Simulation summary

Calculations on Mg on the Si site paired with interstitial C in 4H-silicon carbide (4H polytype, charge +1, spin 1/2, on the quasi-cubic site of Si, about Cs symmetry, nucleus: Si with 4 C at 1.87 to 1.88 Å, 2.52 Å from the atom with the most spin, mean of 2 alike) with PBEsol on HSE06 geometries yield a local spin population from Voronoi analysis of 0.025 electrons.
Calculations on Sc on the Hf site paired with a H interstitial in monoclinic hafnium oxide (charge -1, spin 1/2, about C1 symmetry, nucleus: Hf with 7 O at 2.08 to 2.24 Å, 3.34 Å from the atom with the most spin) with HSE06 (remark: this charge is never the stable one) yield a local spin population from Voronoi analysis of 0.115 electrons, a spin-up minus spin-down s occupation in the atom's PAW sphere of 0.001 electrons, an integrated p spin density inside the atomic PAW sphere of 0.002 electrons and a d contribution to the site's PAW-sphere spin magnetisation of 0.101 electrons.
With DD-PBE0 on HSE06 geometries, we obtain for Hg on the Ga site in gallium phosphide (charge 0, spin 1/2, about Cs symmetry, nucleus: Hg with 4 P at 2.47 to 2.54 Å, part of the defect, 2.54 Å from the atom with the most spin) (remark: probably depends on the cell's size; sensitive to the k-mesh) a local spin population from Voronoi analysis of 0.045 electrons.
With r2SCAN on HSE06 geometries, we obtain for Ta on Hf's site next to interstitial H in HfZrO4 (Pc) (polar orthorhombic phase, Hf and Zr in alternate (001) planes, charge +1, spin 1/2, about C1 symmetry, nucleus: Hf with 7 O at 2.08 to 2.21 Å and 1 H at 2.44 Å, 3.85 Å from the atom with the most spin) (remark: this charge is never the stable one) a local spin population from Voronoi analysis of 0.006 electrons.
With r2SCAN on HSE06 geometries, we obtain for a B substitutional paired with a Se substitutional in silicon (charge 0, spin 1/2, about Cs symmetry, nucleus: Si with 4 Si at 2.36 to 2.37 Å, 5.87 Å from the atom with the most spin, mean of 2 alike) (remark: probably depends on the cell's size) a local spin population from Voronoi analysis of 0.006 electrons.
Calculations on Cd on Ge's site in diamond-cubic Ge (Fd-3m) (at the measured lattice, charge 0, spin 1, about C3v symmetry, nucleus: Cd with 4 Ge at 2.51 to 2.57 Å, part of the defect, 2.57 Å from the atom with the most spin) with DD-PBE0 on HSE06 geometries (remark: probably depends on the cell's size; sensitive to the k-mesh) yield a local spin population from Voronoi analysis of 0.130 electrons.
Calculations on Ca on Zr's site next to Ta on Zr's site in monoclinic ZrO2 (P21/c) (charge 0, spin 1/2, about C1 symmetry, nucleus: Ta with 7 O at 1.85 to 2.27 Å, part of the defect, 4.4 Å from the atom with the most spin) with r2SCAN on HSE06 geometries (remark: this charge is never the stable one) yield a local spin population from Voronoi analysis of 0.000 electrons.
Calculations on O on the As site paired with Si on the Ga site in gallium arsenide (charge +1, spin 1/2, about C1 symmetry, nucleus: Ga with 3 As at 2.40 to 2.42 Å, 4.14 Å from the atom with the most spin) with r2SCAN on HSE06 geometries (remark: this charge is never the stable one) yield a local spin population from Voronoi analysis of 0.077 electrons.